Q: What does DFT (PBEsol) give for a sheet of VAsBr (in-plane strain: +2%, biaxial)?
A: The mean nearest-neighbour distance is 2.505 Å, the distance between the outermost atomic planes is 3.204 Å, the shortest As nearest-neighbour distance is 2.469 Å and the maximum distance from As to its first-shell neighbors is 2.469 Å.

Q: What does DFT (PBEsol) give for the strontium titanium tin oxide Sr3Ti2SnO9 (P4/mmm)?
A: The CBM effective mass is 0.60 m_0.